DFT results

GeBi2Se2Te2, sheet
functional: DFT (r2SCAN)
remark: doubtful
ionisation energy: 5.37 eV

ordered In$_{0.5}$Ga$_{0.5}$S$_{0.5}$Se$_{0.5}$, nanosheet
functional: DFT-PBEsol
remark: doubtful
ionisation energy: 5.74 eV

PtZrSSe$_3$, nanosheet, +1.5% biaxial strain in its plane
functional: DFT-PBEsol
remark: doubtful
ionisation energy: 5.54 eV

SnPt$_2$SSe$_5$, nanosheet, +0.5% uniaxial strain in its plane, at right angles to a shortest lattice vector
functional: DFT-PBEsol
remark: doubtful
ionisation energy: 5.59 eV

GaTe, sheet, +0.8% biaxial strain in its plane
functional: DFT-PBE
ionisation energy: 5.29 eV

ordered W$_{0.5}$Mo$_{0.5}$S$_{0.5}$Te$_{1.5}$, nanosheet
functional: DFT-PBE
remark: doubtful
ionisation energy: 4.69 eV

Bi$_2$Te$_2$Se, nanosheet
functional: DFT-PBEsol
ionisation energy: 5.41 eV

antimony tritelluride, nanosheet, -1.5% biaxial strain in its plane
functional: DFT (r2SCAN)
ionisation energy: 4.82 eV

ZrSnS$_4$, nanosheet
functional: DFT-PBEsol
ionisation energy: 6.54 eV

InI3, sheet
functional: BLYP
ionisation energy: 6.01 eV

HfSnS4, sheet, +4.5% uniaxial strain along a shortest lattice vector
functional: DFT-PBEsol
ionisation energy: 6.60 eV

tungsten telluride, nanosheet
functional: HSE06@PBE
ionisation energy: 4.86 eV

ordered In$_{0.5}$Ga$_{0.5}$Se$_{0.5}$Te$_{0.5}$, nanosheet, +2.4% biaxial strain in its plane
functional: DFT-PBEsol
remark: doubtful
ionisation energy: 5.20 eV

molybdenum(IV) selenide, nanosheet, -0.5% biaxial strain in its plane
functional: r²SCAN+rVV10
ionisation energy: 5.51 eV

ordered WSe$_{1.5}$S$_{0.5}$, nanosheet
functional: DFT-PBE
remark: doubtful
ionisation energy: 5.07 eV

GeBi$_2$Te$_4$, nanosheet, -0.5% biaxial strain in its plane
functional: hybrid DFT (HSE06)
remark: doubtful
ionisation energy: 4.73 eV

ordered MoSe$_{0.5}$Te$_{1.5}$, nanosheet, +1% uniaxial strain along a shortest lattice vector
functional: DFT-PBE
remark: doubtful
ionisation energy: 5.12 eV

ZrSn$_2$PtSe$_8$, nanosheet, +0.75% biaxial strain in its plane
functional: DFT-PBE
ionisation energy: 5.84 eV

ordered Ta$_{0.5}$Nb$_{0.5}$SeSI$_2$, nanosheet, +0.75% uniaxial strain in its plane, at right angles to a shortest lattice vector
functional: DFT (LDA)
ionisation energy: 5.28 eV

SnSSe, nanosheet, +1% biaxial strain in its plane
functional: HSE06@PBE
ionisation energy: 6.68 eV

HfZrN2Cl2, sheet
functional: HSE06@PBE
ionisation energy: 7.25 eV

SnBiSbS$_4$, nanosheet
functional: DFT-PBEsol
remark: doubtful
ionisation energy: 5.84 eV

BiAs$_3$Se$_3$Te$_3$, nanosheet
functional: DFT (r2SCAN)
remark: doubtful
ionisation energy: 5.33 eV

GeSb2S2Te2, sheet
functional: rSCAN
remark: doubtful
ionisation energy: 5.32 eV